Computed values

- orthorhombic Zr5In in Cmmm, (100)-oriented surface, film thickness 8.8 Å: r²SCAN work function 3.83 eV
- hexagonal Ir3Rh in P6_3/mmc, (0001)-oriented surface, film thickness 11.0 Å: PBEsol work function 5.64 eV
- r-TiAl2, (001)-oriented surface, film thickness 6.0 Å: r²SCAN work function 4.34 eV
- TiGe2, (0001)-oriented film, thickness ~11 Å, Ta replacing the outermost Ti atoms: r²SCAN work function 4.27 eV
- hexagonal HfOsAs in P-62m, (10-10)-oriented surface, film thickness 16.9 Å: HSE06 work function 3.90 eV
- tetragonal La2AgGa2 in P4/mbm, (100)-oriented surface, film thickness 10.6 Å: PBEsol work function 3.10 eV
- tetragonal Hf2Zr3C2N3 in I4/mmm, (110)-oriented surface, film thickness 4.6 Å: HSE06 work function 2.31 eV
- WRu2Zn in Fm-3m, (110) surface, 4.3 Å film: HSE06 work function 4.83 eV
- rhombohedral Ru2PtAg in R3m, (11-20)-oriented surface, film thickness 5.4 Å: r²SCAN work function 4.54 eV
- TiHfCN in P4/mmm, (110) surface, 4.4 Å film: BLYP work function 2.36 eV
- Zr4PtGa in I422, (100) surface, 13.3 Å film: r²SCAN work function 3.20 eV
- orthorhombic BaCuMnSe3 in Cmcm, (110)-oriented surface, film thickness 7.6 Å: optB88-vdW work function 4.30 eV
- LaAg2Zn2, (100) film, about 8 Å thick (on the ordered crystal's own axes), with Hg for the outermost Ag: LDA work function 3.94 eV
- HfZrS2Te2, antimony incorporated on the tellurium sublattice (Sb_Te) in a sheet, doped with 25% antimony: HSE06 (remark: doubtful) work function 5.52 eV
- tetragonal HfPd4Zn5 in P4/mmm, (110)-oriented surface, film thickness 6.5 Å: r²SCAN work function 4.49 eV
- NbRu6Al5 in Immm, (001) surface, 12.7 Å film: HSE06 work function 4.70 eV